DFT results

Task: estimate the r2SCAN result for Ag at the fcc Cu Σ17(410)[001] symmetric tilt grain boundary (one solute atom per 0.79 nm²) (remark: not checked against measurements).
Answer: energy change on moving the solute from a substitutional site in bulk Cu to the free-surface site where cleavage leaves it -0.72 eV